| compound | case | functional | remark | co-adsorption energy of both molecules before reaction (negative if bound) [eV] | reaction energy (from the separated reactants to the separated products) [eV] | reaction energy (from the separated reactants to the separated products, at the best site found) [eV] | reaction energy (from the separated reactants to the adsorbed products, before desorption) [eV] |
|---|---|---|---|---|---|---|---|
| OH-terminated SiO₂(101) (α-cristobalite, single silanols, 4.9 OH nm⁻²) | etch step (*O)3SiF + H2O(g) + H2O(g) → (*O)2SiF(OH) + *OH + H2O(g) (H2O breaking the Si-O back bond, with a second H2O as the proton's relay), 1.63 nm² cell | r2SCAN+rVV10 | not checked against measurements | -1.25 | 0.24 | -0.20 | -0.23 |